Calculated properties

With rev-vdW-DF2, we obtain for the reaction Al(N(CH3)2)2(dmap)* → Al(N(CH3)2)(dmap)* + N(CH3)2* on Al/Cu-terminated η2-CuAl(001) (axes b < c < a) (dmap: 1-dimethylamino-2-propoxide) (remark: this method missed its lab check) an activation barrier from the adsorbed reactant of 1.30 eV and an energy of the transition state relative to the gas-phase reactant of -2.03 eV.
Calculations on (001)-oriented polar orthorhombic HfO₂ (space group Pca2_1) between short-circuited (110)-oriented tungsten electrodes (8 cation planes thick, bcc W strained to fit the film, abrupt single-domain model, polarization counted from cubic fluorite, with 1/2 O added for each outermost cation at its top interface, polarized toward the top interface) with TASK on r2SCAN+rVV10 geometries (remark: not checked against measurements) yield an out-of-plane electric field in the film (negative if it opposes the polarization) of 1.9 MV/cm.
Calculations on the (Va_As–Be_Ga) defect complex in zinc-blende GaAs (charge -1, spin 1/2, about Cs symmetry, nucleus: As with 4 Ga at 2.44 to 2.52 Å, 5.95 Å from the atom with the most spin, mean of 2 alike) with PBEsol on HSE06 geometries (remark: this charge is never the stable one) yield a quadrupole coupling eQVzz/h of ⁷⁵As of 26.7 MHz and a net spin on the atom (in its Voronoi cell) of 0.025 electrons.
With RPBE on rescaled r2SCAN geometries, we obtain for a free-standing wire, 0.44 nm across and running along [110], of Os₂Al₃ in #139 (5 atoms per repeat, as Al3Os2, 300 K, current along the wire) (remark: not checked against measurements; partly reconstructed from the ideal cut) a ballistic conductance of 1.65 G₀, a ballistic conductance per cross-sectional area of 0.805 ×10¹⁵ S/m², a ratio to the bulk's ballistic conductance per area of 1.44, a ratio to the bulk's conductivity (at the same constant relaxation time) of 1.58 and a share of the ballistic conductance in the majority spin channel of 63 %.